First-principles data

Within DFT-PBEsol, tetragonal Ti4VN4 (I4/m, No. 87) is found to have a DOS within ~0.2 eV of EF of 0.466 states/eV per atom, a polycrystalline shear modulus in the Voigt-Reuss-Hill approximation of 164.4 GPa, an aggregate Young's modulus Y (VRH) of 406.1 GPa, a C11 of 496.4 GPa, a C12 of 162.3 GPa and a C13 of 110.8 GPa. Neutral antisite Ga on the As sublattice (next to 4 Al) in orthorhombic Ga3Al3PAs5 (Pmm2, No. 25) (24-atom simulation cell) was studied in DFT-r2SCAN (remark: doubtful: the moment doesn't fit the electron count, so bands are partly filled on this k-mesh), where its total spin moment ms of the cell equals 1.082 Bohr magnetons and its largest local magnetic moment (spin contribution) equals 0.199 Bohr magnetons. A film, in (100) orientation, of Pb4CdTe5 (~8 Å thick ({322} of the parent cubic lattice)) was studied in DFT-HSE06, where its conduction band minimum below the vacuum level equals 3.99 eV. A two-dimensional structure of monoclinic Bi2Sb2Ga2Te9 (C2/m, No. 12) (1 ML) was studied in DFT-HSE06, where its theoretical minimum vertical band gap equals 0.797 eV. Within DFT-PBEsol, an Al-for-Fe substitution (site 1 of 2) in monoclinic Rb4K2Fe2O5 (Cm, No. 8) (1 in every 4 substituted) is found to have a total spin moment ms of the cell of 5 Bohr magnetons and a largest local magnetic moment (spin contribution) of 3.147 Bohr magnetons. orthorhombic Mo3Ga2B2 (Immm, No. 71) was studied in SevenNet-0 (machine-learned potential), where its polycrystalline shear modulus in the Voigt-Reuss-Hill approximation equals 55.54 GPa, its aggregate Young's modulus Y (VRH) equals 154.4 GPa, its max. Γ phonon freq. (computed cell) equals 974.1 cm^-1, its VRH Poisson's ratio equals 0.390, its longitudinal sound velocity vl (polycrystalline) equals 5.984 km/s and its transverse sound velocity vt of the polycrystalline aggregate equals 2.543 km/s. Within r2SCAN+rVV10, tetragonal TlS (I4/mcm, No. 140) is found to have a theoretical minimum vertical band gap of 1.290 eV. In experiments on TlS (TlS II, α-NaFeO2 type, R-3m), the optical gap is 1.0 eV (298 K, metastable high-pressure phase, measured at ambient pressure; approximate, ±0.1 eV, optical absorption). Within DFT-HSE06, the tetragonal LaIr2B2C(100) surface (I4/mmm, No. 139) (5.8 Å slab) is found to have a DOS within ~0.2 eV of EF of 0.268 states/eV per atom. Within DFT-PBEsol, a sheet of HfZrS2Se2 is found to have a theoretical largest spacing between adjacent energy levels near the Fermi level of 0.612 eV and a theoretical gap between the highest occupied and lowest unoccupied levels of 0.612 eV. Within r2SCAN+D3(BJ)-ATM, a Cl-for-Se substitution in a sheet of MoSSe (1 in every 12 substituted) (remark: doubtful) is found to have a work function of 4.17 eV. Within DFT-PBEsol, hexagonal Mn3Ge (P6_3/mmc, No. 194) is found to have a DOS within ~0.4 eV of EF of 1.229 states/eV per atom, a spin polarisation near the Fermi level of 40.00 % and a largest local magnetic moment (spin contribution) of 1.463 Bohr magnetons. In experiments on Mn3Ge (P63/mmc), the ordered moment is 2.4 μB (D0_19, for Mn, 77 K, composition Mn3.4Ge). the tetragonal Ni6SnSe2(100) surface (I4mm, No. 107) (3.6 Å slab) was studied in DFT-r2SCAN, where its ⟨dNN⟩ equals 2.346 Å, its vertical distance between the film's topmost and bottommost nuclei equals 2.858 Å and its smallest interatomic separation equals 2.301 Å.